First-principles data

PBE predicts that Na3BrI2 (P-3m1) (+2% biaxial strain in the (0001) plane) has a total energy per atom referenced to zero strain of 1.773 meV per atom and an average in-plane stress (tensile positive) of 0.547 GPa.
PBEsol gives NbCoPb (F-43m) (+4.5% biaxial strain in the (110) plane) a total energy per atom referenced to zero strain of 46.60 meV per atom and an average in-plane stress (tensile positive) of 8.804 GPa.
rev-vdW-DF2 predicts that Pb4SSe2Te (Pm) has a D_calc of 7.835 g/cm³, a ⟨dNN⟩ of 2.972 Å, a unit-cell edge length a of 4.415 Å, a unit-cell parameter b of 4.386 Å, a lattice parameter c of 12.55 Å and a conventional unit cell angle β of 90.36 degrees.
PBE+D3(BJ) gives ordered In0.25Ga0.75Se (P3m1) (-1.5% biaxial strain in the (0001) plane, other dimensions held) a lowest ω_opt(Γ) (< 0 if imaginary) of 22.92 cm-1.
PBE predicts that Fe2PtPdNi8 (P2/m) has a net spin moment of 0.95 μB/atom.
PBEsol gives Fe3In2 (R-3m) (+0.5% biaxial strain in the (0001) plane) a strain perpendicular to the (0001) plane of -0.223 %.
PBE predicts that GaTaCGe (P3m1) (-2% biaxial strain in the (0001) plane) has a volume per atom of 17.0 Å3/atom.
PBEsol gives Al3PAs2 (I-4m2) a static dielectric constant ε0 of 11.2.
CHGNet 0.3.0 (machine-learned potential) predicts that In3AlAs4 (Cm) has a volume per atom of 27.9 Å3/atom.
r2SCAN gives Y2HfTiO7 (Cm) (at 5 GPa) (remark: doubtful) an average electron effective mass of 2.62 mₑ.
PET-OMAD-S (machine-learned potential) predicts that hexagonal LaCl3 (P63/m) (at 2 GPa) has a volume per atom of 25.6 Å3/atom.
r2SCAN predicts that AuAg2PdIn (R3m) (-3.6% biaxial strain in the (0001) plane) has a volume per atom of 17.3 Å3/atom.